Simulation summary

ZrN (#225), vacancy-mediated migration of Bi, Zr-substitutional, in a pair with V_Zr, rich limits at Δμi = 0 or zero vacancy formation energy, whichever is reached first, without other compounds
functional: RPBE on r2SCAN geometries
remark: the same calculation in r2SCAN missed its lab check; diffusion in real samples may be far faster
Zr-rich activation energy for diffusion via equilibrium vacancies: 5.62 eV
N-rich activation energy for diffusion via equilibrium vacancies: 3.65 eV

Ti2AlC (#194), vacancy-mediated migration of Sb, substituting for Al, as a complex with a vacant Al site
functional: PBEsol on r2SCAN geometries
remark: the same calculation in r2SCAN missed its lab check; diffusion in real samples may be far faster
activation energy of diffusion with equilibrium vacancies, referenced to bulk Al: 3.71 eV

NbAl3 (#139), vacancy-mediated migration of Re, initial Re substitution on the Al sublattice with an Al vacancy, most stable pair places Re on a Nb site, chemical-potential bounds set by the pure elements or zero vacancy formation energy, no other compounds considered
functional: optB86b-vdW on r2SCAN geometries
remark: the same calculation in r2SCAN missed its lab check; an upper bound; diffusion in real samples may be far faster
Nb-rich activation energy for diffusion via equilibrium vacancies: 2.30 eV
Al-rich activation energy for diffusion via equilibrium vacancies: 2.86 eV

W (#223), vacancy-mediated migration of Ca, substituting for W, as a complex with a vacant W site
functional: r2SCAN
remark: this method missed its lab check on differences between solutes
activation energy of diffusion with equilibrium vacancies: 5.93 eV
activation energy of diffusion at a fixed vacancy concentration: 2.16 eV

Cu (#225), vacancy-mediated migration of Rh, substituting for Cu, as a complex with a vacant Cu site
functional: r2SCAN
remark: this method missed its lab check on differences between solutes
activation energy of diffusion with equilibrium vacancies: 2.41 eV
activation energy of diffusion at a fixed vacancy concentration: 1.25 eV

RuSi (#221), vacancy-mediated migration of Li, Ru-substitutional, in a pair with V_Ru, rich limits at Δμi = 0 or zero vacancy formation energy, whichever is reached first, without other compounds
functional: RPBE on r2SCAN geometries
remark: the same calculation in r2SCAN missed its lab check; an upper bound; sensitive to the numerical settings; diffusion in real samples may be far faster
Ru-rich activation energy for diffusion via equilibrium vacancies: 4.46 eV
Si-rich activation energy for diffusion via equilibrium vacancies: 3.99 eV

WC (#187), vacancy-mediated migration of K, W-substitutional, in a pair with V_W, rich limits at Δμi = 0 or zero vacancy formation energy, whichever is reached first, without other compounds
functional: r2SCAN
remark: this method missed its lab check; may not be converged with the cell's size; diffusion in real samples may be far faster
W-rich activation energy for diffusion via equilibrium vacancies: 8.47 eV
C-rich activation energy for diffusion via equilibrium vacancies: 8.01 eV

HfN (#225), vacancy-mediated migration of Sb, Hf-substitutional, in a pair with V_Hf, rich limits at Δμi = 0 or zero vacancy formation energy, whichever is reached first, without other compounds
functional: PBEsol on r2SCAN geometries
remark: the same calculation in r2SCAN missed its lab check; diffusion in real samples may be far faster
Hf-rich activation energy for diffusion via equilibrium vacancies: 6.45 eV
N-rich activation energy for diffusion via equilibrium vacancies: 4.55 eV

ScAl (Pm-3m), Pd migration by the vacancy mechanism, on Al's site, paired with a vacancy of Al, rich limits set by the pure elements or spontaneous vacancies, ignoring other compounds
functional: r2SCAN
remark: this method missed its lab check; the whole cell distorts, so it may depend on the cell's size; an upper bound; diffusion in real samples may be far faster
Sc-rich activation energy for diffusion via equilibrium vacancies: 3.03 eV
Al-rich activation energy for diffusion via equilibrium vacancies: 4.01 eV

IrSi (Pnma), Ru migration by the vacancy mechanism, on Ir's site, paired with a vacancy of Ir, axes b < a < c, rich limits set by the pure elements or spontaneous vacancies, ignoring other compounds
functional: PBEsol on r2SCAN geometries
remark: the same calculation in r2SCAN missed its lab check; an upper bound; diffusion in real samples may be far faster
Ir-rich activation energy for diffusion via equilibrium vacancies: 4.72 eV
Si-rich activation energy for diffusion via equilibrium vacancies: 3.26 eV

HfC (#225), vacancy-mediated migration of Ga, Hf-substitutional, in a pair with V_Hf, rich limits at Δμi = 0 or zero vacancy formation energy, whichever is reached first, without other compounds
functional: r2SCAN
remark: this method missed its lab check; a lower resting form isn't counted; a lower path may be missing; diffusion in real samples may be far faster
Hf-rich activation energy for diffusion via equilibrium vacancies: 11.27 eV
C-rich activation energy for diffusion via equilibrium vacancies: 9.83 eV

Ni3Si (Pm-3m), Mo migration by the vacancy mechanism, on Ni's site, paired with a vacancy of Ni, rich limits set by the pure elements or spontaneous vacancies, ignoring other compounds
functional: r2SCAN
remark: this method missed its lab check; an upper bound; diffusion in real samples may be far faster
Ni-rich activation energy for diffusion via equilibrium vacancies: 2.38 eV
Si-rich activation energy for diffusion via equilibrium vacancies: 1.80 eV

Ru2Al3 (#139), vacancy-mediated migration of Nb, initial Nb substitution on the Ru sublattice with an Ru vacancy, most stable pair places Nb on an Al site, chemical-potential bounds set by the pure elements or zero vacancy formation energy, no other compounds considered
functional: optB86b-vdW on r2SCAN geometries
remark: the same calculation in r2SCAN missed its lab check; an upper bound; diffusion in real samples may be far faster
Ru-rich activation energy for diffusion via equilibrium vacancies: 5.21 eV
Al-rich activation energy for diffusion via equilibrium vacancies: 3.54 eV

Ta2N (#162), vacancy-mediated migration of Fe, Ta-substitutional, in a pair with V_Ta, rich limits at Δμi = 0 or zero vacancy formation energy, whichever is reached first, without other compounds
functional: r2SCAN
remark: this method missed its lab check; diffusion in real samples may be far faster
Ta-rich activation energy for diffusion via equilibrium vacancies: 5.52 eV
N-rich activation energy for diffusion via equilibrium vacancies: 3.97 eV

Ti (P63/mmc), Bi migration by the vacancy mechanism, on Ti's site, paired with a vacancy of Ti
functional: RPBE on r2SCAN geometries
remark: the same calculation in r2SCAN missed its lab check on differences between solutes
activation energy of diffusion with equilibrium vacancies: 2.37 eV
activation energy of diffusion at a fixed vacancy concentration: 0.28 eV

TiSi (#62), vacancy-mediated migration of Mn, on the Ti site, paired with a V_Ti, axes b < c < a, rich limits from the pure elements or spontaneous vacancy formation, competing phases ignored
functional: r2SCAN
remark: this method missed its lab check; diffusion in real samples may be far faster
Ti-rich activation energy for diffusion via equilibrium vacancies: 6.36 eV
Si-rich activation energy for diffusion via equilibrium vacancies: 4.75 eV